We ran r2SCAN on Ge3Hf5N(10-10) surface [P6_3/mcm] and found that its vacuum work function is 4.34 eV.
We ran HSE06 on Be2PtS3 [P-4m2] and found that its calculated minimum direct band gap is 2.07 eV, its calculated electronic band gap E_g with SOC included is 1.94 eV, its crystallographic density D_x is 5.44 g/cc and its E_compound − E_competing phases is 7 meV/atom.
In the lab, ZnPo (F-43m) shows a density of 7.2 g/cm³ (sphalerite). When zinc-blende ZnPo is calculated with r2SCAN+rVV10, the crystallographic density D_x is 7.33 g/cc, the E_compound − E_competing phases is -260 meV/atom and the cohesive energy E_c is 2.34 eV per atom.
When CoBe2 [P-62m] (spin-orbit: if heavy) is calculated with isotropic Eliashberg theory in r2SCAN, the r2SCAN superconducting transition temperature from isotropic Eliashberg theory including any spin-orbit correction is 0.0 K.